With HSE06, we obtain for IrSr5Ba4 in No. 139 an electronic density of states near the Fermi level (within about 0.4 eV) of 0.885 states/eV per atom. Calculations on a neutral As antisite on the Se site in La4As3Se in No. 13 (32-site supercell) with HISS yield an electronic density of states near the Fermi level (within about 0.4 eV) of 0.202 states/eV per atom. Calculations on In substituting for Si (next to 8 Mn and 6 Si) in Mn3Si4 in I4/mmm (1 in 20) with PBEsol yield an electronic density of states near the Fermi level (within about 0.4 eV) of 0.546 states/eV per atom, a spin polarisation near the Fermi level of -25.67 %, a total spin magnetic moment of the cell of 4.484 μ_B and a maximum local spin moment of 0.918 μ_B. Calculations on a neutral Ca antisite on the Ir site in Ir2Ca3B in No. 15 (24-site supercell) with HSE06 yield an electronic density of states near the Fermi level (within about 0.4 eV) of 0.399 states/eV per atom. With PBEsol, we obtain for a neutral missing In atom (site 2 of 2) in AlIn2Sb3 in No. 59 (24-site supercell) an electronic density of states near the Fermi level (within about 0.4 eV) of 0.434 states/eV per atom. With r2SCAN, we obtain for BiCoO3 (bismuth cobaltate) in No. 62 an electronic density of states near the Fermi level (within about 0.4 eV) of 0.168 states/eV per atom. With r2SCAN, we obtain for a neutral Ti antisite on the Al site (site 2 of 2) in Al4TaTi3 in No. 12 (32-site supercell) an electronic density of states near the Fermi level (within about 0.4 eV) of 0.742 states/eV per atom. Calculations on S replacing C (site 1 of 3) in TaZrCrC3 in No. 44 (substituted fraction x = 1/15) with MVS yield an electronic density of states near the Fermi level (within about 0.4 eV) of 0.301 states/eV per atom, a spin polarisation near the Fermi level of 24.78 %, a total spin magnetic moment of the cell of 11.56 μ_B and a maximum local spin moment of 2.605 μ_B. Calculations on Pb replacing In (site 1 of 3) in Ga3In3P2Sb4 in No. 8 (substituted fraction x = 1/9) with r2SCAN yield an electronic density of states near the Fermi level (within about 0.4 eV) of 0.130 states/eV per atom. With MS0, we obtain for Nb substituting for Zr (site 1 of 2) in ZrCo3B2 in R-3m (1 in 6) an electronic density of states near the Fermi level (within about 0.4 eV) of 0.499 states/eV per atom. Calculations on a neutral Pt-on-Pd antisite (site 2 of 7) in PtPd14Bi in Amm2 (32-atom cell) with MS0 yield an electronic density of states near the Fermi level (within about 0.4 eV) of 1.413 states/eV per atom. With PBEsol, we obtain for a neutral missing Zn atom (site 2 of 3) in SnZn5Ca6 in No. 71 (24-site supercell) an electronic density of states near the Fermi level (within about 0.4 eV) of 0.573 states/eV per atom. With HSE06, we obtain for a neutral Al antisite on the Hf site in Al3IrHf2 in No. 166 (24-site supercell) an electronic density of states near the Fermi level (within about 0.4 eV) of 0.445 states/eV per atom. With r²SCAN+SOC, we obtain for Cd substituting for In in Hf2Pd3In in P-3m1 (1 in 6) an electronic density of states near the Fermi level (within about 0.4 eV) of 0.572 states/eV per atom. With HISS, we obtain for a neutral Y antisite on the In site in In2Pd9Y in No. 123 (24-site supercell) an electronic density of states near the Fermi level (within about 0.4 eV) of 0.255 states/eV per atom. With MS0, we obtain for InZr2N MAX phase an electronic density of states near the Fermi level (within about 0.4 eV) of 0.383 states/eV per atom.